Task: estimate the DFT-r2SCAN result for Ir2Zn (C2/m).
Answer: density of states at the Fermi energy 0.76 per eV per atom

Q: What does DFT-r2SCAN give for NiCo (R-3m)?
A: The Co 3d orbital occupancy per atom is 7.7, the cobalt 3d band centre (filled states only, Fermi level at zero) is -2.88 eV, the Ni 3d orbital occupancy per atom is 8.8 and the nickel 3d band centre (filled states only, Fermi level at zero) is -2.41 eV.

Q: What does DFT-HSE06 give for CoLaPN (P4/nmm)?
A: The calculated E_g is 0.0 eV.

Q: What does DFT-HSE06 give for copper(II) aluminate (CuAl₂O₄) (Cm)?
A: The maximum absolute local magnetic moment on Cu (atomic-sphere integration) is 0.80 μB and the maximum absolute local magnetic moment on O (atomic-sphere integration) is 0.14 μB.

Task: estimate the DFT-HSE06 result for UHoCa₂O₆ (R3) (remark: 4f levels left out).
Answer: calculated E_g 4.1 eV

Task: estimate the DFT-r2SCAN result for Zr₄Mg₃ (P6₃/m).
Answer: average QTAIM charge of Mg 1.14 e and average QTAIM charge of Zr -0.85 e

Q: What does DFT-r2SCAN give for PdFe₂O (Ima2)?
A: The density is 7.54 g/cc.

Q: What does DFT-r2SCAN give for AlZn₂Y₅ (I4/mcm)?
A: The B_0 is 55 GPa.

Q: What does r²SCAN+rVV10 give for AgBaP (I4₁md)?
A: The ab-plane hole mass is 1.5 m_0 and the hole mass parallel to the c-axis is 0.19 m_0.

Q: What does r²SCAN+U give for RhCoTeO₆ (P-31c)?
A: The plasma energy ħω_p is 1.27 eV, the v_F,rms is 1.17 ×10⁵ m/s, the ρ_0 × λ is 40.5 ×10⁻¹⁶ Ω m², the minimum plasma frequency is 0.82 eV, the Drude plasma energy (maximum over directions) is 1.44 eV and the product of resistivity and electron mean free path along the most favourable axis is 33.9 ×10⁻¹⁶ Ω m².

Task: estimate the DFT-r2SCAN result for PtBiSe (P2₁3).
Answer: Bi 6s orbital occupancy per atom 1.9, bismuth 6s band centre (filled states only, Fermi level at zero) -11.29 eV, Bi 6p orbital occupancy per atom 2.8, bismuth 6p band centre (filled states only, Fermi level at zero) -3.89 eV, Pt 5d orbital occupancy per atom 8.9 and platinum 5d band centre (filled states only, Fermi level at zero) -3.62 eV

Q: What does DFT-r2SCAN give for InScNa₂Si₄O₁₂ (C2)?
A: The calculated E_g is 5.2 eV.

Task: estimate the DFT-r2SCAN result for InCuHf (P6₃mc).
Answer: mean Hf Bader volume 16.1 Å³, mean Cu Bader volume 17.2 Å³ and mean In Bader volume 22.3 Å³

Task: estimate the DFT-HSE06 result for FrTlBr2 (R-3m).
Answer: calculated E_g 3.9 eV

Task: estimate the DFT-r2SCAN result for LaCmS₃ (Pnma).
Answer: m_h* along a 0.90 m_0, hole mass parallel to the c-axis 1.3 m_0 and b-axis hole effective mass 1.3 m_0

Q: What does DFT-r2SCAN give for Mn₃Zr₂ (Fdd2)?
A: The smallest manganese–manganese separation d_min is 2.59 Å and the first-neighbor distance r(Zr–Mn) is 2.84 Å.